Simulation summary

amorphous InGaZnO$_{4}$, O atom (bonded to 2 In and 1 Zn; 2.97 Å from the defect) at an O vacancy holding two H (charge 0; as two H on metals; the missing O was bonded to 3 In and 1 Zn; nearest metals In at 2.1 Å, In at 2.3 Å, Zn at 2.3 Å, In at 2.4 Å and Zn at 2.9 Å) / HSE06 on r2SCAN geometries (remark: such values missed their lab check; a learned potential made the glass; includes a lasting rearrangement of the glass; the sign means little, as η is near 1) / ¹⁷O quadrupolar coupling constant C_Q 4.13 MHz